Simulation summary

the exchange reaction Nb(CH3)2Cl3(g) + Al(CH3)3(g) → Nb(CH3)3Cl2(g) + Al(CH3)2Cl(g) was studied in CCSD(T)//ωB97X-D3(BJ) (remark: not checked against measurements), where its ΔH_rxn at 298 K equals -23.0 kJ mol⁻¹.

Within DFT (r2SCAN), vacancy-mediated Os diffusion in titanium carbide (TiC) (Fm-3m, cubic) (occupying the Ti lattice site, associated with a missing Ti atom) is found to have an osmium Bader net charge in the minimum-energy state of 0.61 e, a local magnetic moment on Os in the most stable configuration of 0 μ_B, a relaxation volume in the lowest-energy state of -2.7 Å³ and a shortest Os-C distance in the lowest-energy state of 2.03 Å.

NH3* dissociation into NH2* and H* on Si-terminated TaSi2(10-12) with 7.9 preadsorbed N atoms per nm² (simulation cell of 1.53 nm² in the surface plane) was studied in RPBE//rev-vdW-DF2 (remark: the barrier may be too high, as the path starts above the reactants' lowest state; the surface itself rearranges; the layer rearranges into a higher form than its reference, and a lower one may exist; the search may have missed a lower arrangement of the layer; may include a further rebuilding of the surface), where its ΔETS relative to the clean surface (gas-phase reference for both) equals -0.32 eV.

The removal of one surface atom as CO2(g) on (11-20) face of 4H-SiC, initially bare, after uptake of 7.5 O per square nanometre (lateral cell area of 1.07 nm²) was studied in HSE06//r2SCAN+rVV10 (remark: not checked against measurements; a rebuilt layer, which a real surface needn't reach; an upper bound), where its removal energy at the easiest site found, with any ligands taken from the surface equals 4.94 eV.

Within LAK on r2SCAN geometries, an O atom (bonded to 2 In and 2 Zn; 3.28 Å from the defect) at an O vacancy holding one H (charge +1; as H on metal; the missing O was bonded to 3 In; nearest metals In at 1.9 Å, In at 2.0 Å, In at 2.1 Å, Zn at 3.5 Å and In at 3.5 Å) in In-Zn-O in the amorphous phase (In:Zn at. ratio 5:1) (remark: such values missed their lab check; a learned potential made the glass) is found to have a ¹⁷O quadrupolar coupling constant C_Q of 1.94 MHz.

H3O⁺-assisted cleavage of the Ge–Si bond by HF in water for the Ge(OH)3-SiH3 cluster model of SiGe (associative reaction path, 1 M etchant as a preformed complex, 3 added explicit waters) was studied in ωB97M-V/SMD//B3LYP-D4 (remark: this method missed its lab check; ωB97M-V's barriers for Ge and SiGe are far above those from measured etch rates), where its Gibbs energy of activation at 25 °C taken as the largest increase from the reactants or any preceding minimum on or off the reaction path equals 195.3 kJ mol⁻¹ and its decadic logarithm of the Eyring–Polanyi rate per bond in s⁻¹ at 25 °C with the pre-formed etchant complex at 1 mol dm⁻³ equals -21.4.

An O atom (bonded to 2 Ga and 1 Zn; 2.73 Å from the defect) at interstitial H (charge -1; as H on metal; nearest metals Zn at 1.7 Å, Ga at 1.9 Å, Zn at 2.1 Å, Ga at 2.4 Å and Zn at 2.9 Å) in amorphous In-Ga-Zn-O (In:Ga:Zn = 1:3:6) was studied in LAK on r2SCAN geometries (remark: such values missed their lab check; a learned potential made the glass; usually not the lowest form at this charge), where its ¹⁷O quadrupolar coupling constant C_Q equals 5.15 MHz.

Si_C near the 4H-SiC(0001)/Al2O3 interface (3.2 Å into the 4H-SiC from interface 2, the C face, (000-1), of 4H-SiC against Al2O3, at a site bonded to 4 Si, Fermi level at the VBM of 4H-SiC, against Si and graphite) was studied in HISS (remark: one site in one model; not checked against measurements), where its formation energy, charge state +2 equals 3.17 eV, its formation energy, charge state +1 equals 3.01 eV, its formation energy, charge state 0 equals 3.50 eV, its formation energy, charge state -1 equals 6.92 eV and its formation energy, charge state -2 equals 9.12 eV.

Within PBEsol on r2SCAN geometries, Ga dissolved in OsAl intermetallic (Pm-3m, cubic) (Δμi ≤ 0 and vacancy E_f ≥ 0 as the only bounds on the rich limits, no limits from other compounds) (remark: the same calculation in r2SCAN missed its lab check; this route is in doubt) is found to have an Os-rich equilibrium activation enthalpy of diffusion via V_Os, with its most stable site as the zero of energy of 4.52 eV, an equilibrium activation energy Q for diffusion via Al vacancies in the Os-rich limit, measured from its lowest-energy site of 5.99 eV, an equilibrium activation energy Q for diffusion via Os vacancies in the Al-rich limit, measured from its lowest-energy site of 3.59 eV and an Al-rich equilibrium activation enthalpy of diffusion via V_Al, with its most stable site as the zero of energy of 7.88 eV.

Within PBE0-D3(BJ)//ωB97X-D3(BJ), AlH(CH3)2(g) + (CH3)3CNH2(g) → AlH((CH3)3CNH)(CH3)(g) + CH4(g) (remark: the same calculation in ωB97M-V missed its lab check on activation energies) is found to have an activation enthalpy at 298 K relative to the separated reactants on the singlet surface of -1.6 kJ mol⁻¹.

An O atom (bonded to 4 Zn; 3.14 Å from the defect) at interstitial H (charge -1; as a hydroxyl; nearest metals In at 2.7 Å, Zn at 2.7 Å, Ga at 2.8 Å, Zn at 2.8 Å and Zn at 3.3 Å) in amorphous In-Ga-Zn-O (In:Ga:Zn = 5:1:6) was studied in DFT (r2SCAN) (remark: such values missed their lab check; a learned potential made the glass; it may ionize in a larger cell; metals trap two of the electrons, and in HSE06 such forms are almost never as stable as charge +1), where its ¹⁷O quadrupolar coupling constant C_Q equals 3.14 MHz and its quadrupolar asymmetry parameter ηQ equals 0.82.

Within PBE0-D3(BJ)/SMD//B3LYP-D4, the aqueous cleavage of the Si-Ge bond of Si(OH)3-Ge(GeH3)3 (a cluster model of SiGe) by HF (3 further explicit waters, etchant at 1 mol/L, associative path) (remark: this method missed its lab check) is found to have a free energy of the pre-reaction complex with respect to the isolated reactants at 25 °C of 8.3 kJ mol⁻¹, a ΔG(separated reactants → TS1) for Si-F formation with 2 H transfers at 25 °C of 50.4 kJ mol⁻¹, a ΔG of the first intermediate (adduct) vs. separated reactants at 25 °C of 44.6 kJ mol⁻¹, a Gibbs free energy of TS2 (Si–Ge bond cleavage) relative to the separated reactants at 25 °C of 43.7 kJ mol⁻¹, a ΔG of the second intermediate vs. separated reactants (bond broken, new group bound to the center, 25 °C) of 22.4 kJ mol⁻¹ and a ΔG‡ for H transfer via TS3 measured from the separated reactants at 25 °C of 20.6 kJ mol⁻¹.

Within DFT (r2SCAN), a Ga atom (bonded to 4 O; 3.63 Å from the defect) at an O vacancy (charge 0; the missing O was bonded to 2 In and 2 Ga; nearest metals In at 1.7 Å, Ga at 1.7 Å, In at 2.1 Å, Ga at 2.9 Å and Ga at 3.6 Å) in In-Ga-O in the amorphous phase (In:Ga at. ratio 2:1) (remark: such values missed their lab check; a learned potential made the glass; includes a lasting rearrangement of the glass) is found to have a nuclear quadrupole coupling constant C_Q of ⁷¹Ga of 15.8 MHz and a quadrupolar asymmetry parameter ηQ of 0.86.

A Si–S defect pair (Si_Hf–S_O) in monoclinic HfO2 (P21/c, monoclinic) (charge +1, spin 1/2, on the O site with 4 Hf at a mean 2.20 Å, about C1 symmetry, nucleus: O with 3 Hf at 2.12 to 2.19 Å and 1 S at 2.35 Å, 2.35 Å from the atom with the most spin) was studied in r2SCAN on HSE06 geometries (remark: this charge is never the stable one), where its quadrupolar coupling constant χ of oxygen-17 equals -4.94 MHz and its Voronoi spin population of the atom equals 0.347 electrons.

Within hybrid DFT (HSE06), a Ge vacancy near the SiO2/Si0.5Ge0.5(001) interface (Si0.5Ge0.5 strained to Si) (at a depth of 3.7 Å in the Si0.5Ge0.5 from interface 1, with 1 Ge + 3 Si as nearest neighbors) (remark: one site in one model; this method missed its lab check) is found to have a defect effective U parameter centered on charge state -1 of 0.15 eV.

The reaction N-WCl4* + NH3 + NH3 → N-WCl3(NH2)* + NH3·HCl (co-reactant's ligand exchange; following N-H* + WCl5 → N-WCl4* + HCl; the grafted W is bonded to one N of the surface; one surface proton has also moved) on NH2/NH-terminated β-Si3N4(0001) (6.0 NH2 nm⁻², 6.0 NH nm⁻²) (1.50 nm² slab cell) was studied in transition-state theory on rev-vdW-DF2//r2SCAN+rVV10 (remark: r2SCAN+rVV10 missed its lab check on barriers; the products lie above the transition state), where its log10[k(100 °C)/s⁻¹], starting from the adsorbed state equals -2.0, its log10[k(200 °C)/s⁻¹], starting from the adsorbed state equals 1.0, its log10[k(300 °C)/s⁻¹], starting from the adsorbed state equals 2.9 and its log10[k(400 °C)/s⁻¹], starting from the adsorbed state equals 4.3.

As substituting for O in bixbyite In2O3 (Ia-3, cubic) (total magnetic moment 1 μB for q = +4 and 0 μB for q = +3) was studied in hybrid DFT (HSE06) (remark: it has rearranged away from the named sites; one charge is never the lowest (negative U); such values missed their lab check), where its ΔE_rel at q = +4, initial geometry q = +3 equals 0.95 eV, its Huang–Rhys S of the final charge state +4 after a vertical transition at the geometry of charge state +3 equals 47, its 1D effective phonon energy ħΩ, charge +4, +4/+3 CCD equals 17 meV, its ΔE_rel at q = +3, initial geometry q = +4 equals 0.95 eV, its Huang–Rhys S of the final charge state +3 after a vertical transition at the geometry of charge state +4 equals 43 and its 1D effective phonon energy ħΩ, charge +3, +4/+3 CCD equals 18 meV.

Within r2SCAN molecular dynamics, the recoil ejection of S from the surface of S/Cu(111) at a coverage of 9.1 atoms/nm² (outward normal impulse on an outermost sulfur atom bound to the surface via 3 copper neighbors, recoil energy 6.884 eV, one trajectory in a 0.66 nm² simulation cell at 0 K) is found to have a rise in potential energy 8.45 fs into the simulation of 0.93 eV, a rise in potential energy 18.21 fs into the simulation of 2.79 eV, a rise in potential energy 30.67 fs into the simulation of 4.26 eV, a rise in potential energy 44.03 fs into the simulation of 4.98 eV, a rise in potential energy 68.84 fs into the simulation of 5.66 eV and a rise in potential energy 98.54 fs into the simulation of 5.96 eV.

a Si dangling bond with two Si and one O back-bonds near the SiO2/Si(001) interface (model 3) (0.7 Å into the Si from interface 2, total charge -1, reaction: Si-H + H in a bond of the channel → bare Si + H2) was studied in hybrid DFT (HSE06) (remark: one path at one site in one model; the bonds that change differ from those named; more than one step, with one saddle converged; this method missed its lab check), where its forward activation energy equals 1.06 eV.

Within DFT (r2SCAN), Te-substituted InGaZnO4 (R3m, 11.1% of the In sublattice, 1.4×10²¹ cm⁻³) (crystal with separate Ga and Zn layers, neutral dopants in a periodic supercell, undoped r2SCAN lattice parameters, Cs site symmetry, without SOC) (remark: the same calculation in HSE06 missed its lab check; another form is close in energy, and other methods may prefer it) is found to have a calculated change in Eg on adding as many electrons to the undoped host in jellium of -0.002 eV, an optical bandgap increase of the undoped host with as many excess electrons in a homogeneous neutralizing background of 1.355 eV, an optical mass of the pristine host at the same free-electron density with compensating jellium of 0.465 m₀ and an unscreened Drude plasma energy with the dopants replaced by jellium at the same free-electron density of 2.01 eV.

Within ωB97M-V/SMD//B3LYP-D4 with no outer waters, aqueous [Ba(C6H4O2)(H2O)6] (distorted dodecahedral, singlet, ligand bound by 2 phenolic O; ligand, in any protonation state: catecholate) is found to have a highest occupied orbital eigenvalue εH of -6.914 eV, a lowest virtual orbital energy εL (possibly a diffuse state) of 0.335 eV, a solvation energy ΔE_solv in implicit solvent of -242.5 kJ mol⁻¹ and a molecular electric dipole moment of 22.03 D.

One impact of a neutral 35 eV Ar atom on reconstructed F-terminated a-Al2O3 surface (normal incidence, aimed at a point 0.1 Å from the middle of the widest gap between the top atoms, trajectory passing 0.39 Å from Al 1.4 Å below the top and 1.55 Å from O 0.9 Å below the top, slab at 0 K, at peak force on the projectile) was studied in RPBE on r2SCAN geometries (remark: not checked against measurements; one trajectory, not a mean; a learned potential made the glass), where its E_pot − E_pot(slab at rest, projectile at ∞) equals 19.30 eV.

An O atom (bonded to 1 In and 2 Ga at 1.86 to 2.10 Å) in In-Ga-O in the amorphous phase (In:Ga at. ratio 1:5) (defect-free, melt-quenched sample 7) was studied in LAK on r2SCAN geometries (remark: such values missed their lab check; a learned potential made the glass), where its ¹⁷O quadrupolar coupling constant C_Q equals 4.30 MHz.

GaN(0001) after 3.8 HCl per nm² adsorb on a surface having three Ga–OH and one Ga–H2O per four top-layer Ga atoms (lateral cell area of 1.05 nm²) was studied in r2SCAN+rVV10 (remark: a rebuilt layer, which a real surface needn't reach; the polar slab has an unscreened field; the starting surface has a lower form), where its mean net atomic charge (Bader) of added H with 1 N neighbours equals 0.41 e.

N on O's site near the interface of amorphous HfO2 on amorphous InGaZn4O7 (5.5 Å into the amorphous HfO2 from interface 2, at a site bonded to 4 Hf) was studied in HISS (remark: one site in one model; includes a wider rearrangement of the stack; not converged with the cell's size; the same calculation in HSE06 missed its lab check), where its defect effective U parameter centered on charge state +4 equals 0.38 eV, its defect effective U parameter centered on charge state +3 equals -0.20 eV, its defect effective U parameter centered on charge state +2 equals 0.13 eV, its defect effective U parameter centered on charge state +1 equals 0.19 eV and its defect effective U parameter centered on charge state 0 equals -1.07 eV.

Rh substituting for Mg in magnesium zinc selenide (MgZn7Se8) (F-43m, cubic) (ordered phase of the alloy) was studied in DFT (r2SCAN), where its Rh–Se nearest-neighbour bond length for charge +2 equals 2.39 Å, its off-centre displacement of the Rh atom at charge +2 equals 0.02 Å, its Rh–Se nearest-neighbour bond length for charge +1 equals 2.41 Å, its off-centre displacement of the Rh atom at charge +1 equals 0.05 Å, its Rh–Se nearest-neighbour bond length for charge 0 equals 2.51 Å and its off-centre displacement of the Rh atom at charge 0 equals 0.01 Å.

the elementary step CH3CH2I* → C2H5* + I* on EtCp-covered Ir(111) (1.9 EtCp nm⁻²) (simulation cell of 1.61 nm² in the surface plane) was studied in RPBE//rev-vdW-DF2 (remark: further bonds break past the saddle), where its activation energy from the adsorbed reactant equals 0.56 eV and its transition-state energy relative to the separately adsorbed products equals 1.40 eV.

A C atom (in a molecule with no bond to the surface; bonded to 3 H and C; one of 6 alike) of intact adsorbed Mo(NtBu)2(NMe2)2 on (101) surface of α-cristobalite SiO2 with a single-silanol density of 4.9 nm⁻² (adsorbate coverage of 0.61 per nm²) was studied in PBEsol ΔSCF on r2SCAN+rVV10 geometries (remark: its lab check passed, but had no case like this), where its C 1s core ionization energy (relative to the vacuum level of the surface with no adsorbate, calibrated using one experimental peak) equals 290.47 eV.

Within r2SCAN with HSE06 band edges, C substituting for O in α-NbO2 (I41/a, tetragonal) (Wyckoff position 16f, coordinated by 3 Nb at 2.04 Å on average) (remark: a lower state may be missing; a charge may not be stable; such peaks were too low in GaN) is found to have a peak emission energy Eem for hole capture at charge -1 (if radiative) of 0.54 eV.

CH3CHC* → CH2CHC* + H* on Al/Cu-terminated θ-CuAl2(101) was studied in harmonic transition-state theory on rev-vdW-DF2 (remark: this method missed its lab check on barriers), where its log10 of the forward rate constant in s⁻¹ at 200 °C equals -0.5, its log10 of the forward rate constant in s⁻¹ at 300 °C equals 1.8, its log10 of the forward rate constant in s⁻¹ at 400 °C equals 3.4 and its 300 °C reverse rate constant per site at unit coverages, log10(k/s⁻¹) equals 3.9.

Within r2SCAN ΔSCF on r2SCAN+rVV10 geometries, a surface F atom (bonded to Zr of the adsorbate; 0.1 Å above the adsorbate-free surface's top heavy atom) beside reacted ZrCl4 (split into Cl3FZr (with F from the slab, on F) and Cl (on Si)) on Si(111) surface with each outermost Si atom capped by one F atom (adsorbate coverage of 0.87 per nm²) (remark: its lab check passed, but had no case like this; an idealized termination; other products may be lower) is found to have a F 1s core ionization energy (relative to the vacuum level of the surface with no adsorbate, calibrated using one experimental peak) of 691.09 eV.

Within HSE06 on r2SCAN geometries, an O atom (bonded to 2 In and 2 Zn; to 3 In and 1 Zn without the defect; 2.64 Å from the defect) at interstitial H (charge +1; as a hydroxyl; nearest metals Ga at 2.4 Å, Zn at 2.5 Å, In at 2.9 Å, Zn at 3.0 Å and Ga at 3.3 Å) in a-InGaZnO4 (cooling rate 3 K/ps) (remark: such values missed their lab check; a learned potential made the glass) is found to have a ¹⁷O quadrupolar coupling constant C_Q of 3.34 MHz.